Calculated properties

a shorted capacitor of tetragonal (P4mm) PbTiO3 (001) between Al(001) electrodes, 16 cation planes thick, ending in TiO2 below and PbO above, fcc Al strained to fit the film, abrupt single-domain model, at the bottom electrode by TASK on r²SCAN+rVV10 geometries (remark: the same calculation in r2SCAN+rVV10 missed its lab check; carriers spilled into the film in r2SCAN+rVV10, so barriers and fields reflect a pinned band edge, not the interface; an electrode reconstructed; sensitive to the k-mesh; includes any change in the interface's bonding) -> change in the electron barrier on polarization switching (pointing away from the electrode minus toward it) 0.32 eV
the aqueous cleavage of the Ge-Ge bond of Ge(GeH3)2(OH)-GeH3 (a cluster model of germanium) by NH2O⁻, 3 further explicit waters, etchant at 1 mol/L, associative path by ωB97M-V/SMD//B3LYP-D4 (remark: this method missed its lab check; the change with temperature is unreliable; ωB97M-V's barriers for Ge and SiGe are far above those from measured etch rates) -> Gibbs energy barrier at 80 °C (largest rise from the reactants or any minimum reached first) 89.4 kJ/mol, log10 of the Eyring rate per bond in s⁻¹ (80 °C, 1 mol/L of etchant) -0.4
HfZrO4 (Pc), Sr on Hf's site next to Y on Hf's site, polar orthorhombic phase, Hf and Zr in alternate (001) planes, charge 0, spin 1/2, about C1 symmetry, nucleus: O with 2 Zr at 2.07 to 2.08 Å, 1 Y at 2.25 Å and 1 Sr at 2.86 Å, 2.63 Å from the atom with the most spin by r²SCAN on HSE06 geometries (remark: a lower, rearranged state exists; in a test radical the isotropic part was over 25% off the all-electron value) -> isotropic ¹⁷O hyperfine coupling a -14.5 MHz, axial ¹⁷O hyperfine coupling b (A∥ = a + 2b) -10.9 MHz
(110) surface of molybdenum, initially bare, with 7.2 fluorine atoms added per square nanometer, recoil ejection of F from the surface, kick along the outward normal to the F atom, which has 3 F-Mo bonds to the surface and is outermost, 0.84 nm² cell at 0 K by r²SCAN molecular dynamics (remark: this method missed its lab check on differences between elements' cohesive energies; the fragment may still share charge with the slab where its flight was stopped; may be off, as the trajectory didn't conserve energy well) -> threshold recoil energy 5.57 eV, ratio of the threshold recoil energy to the frozen-atom removal energy 1.03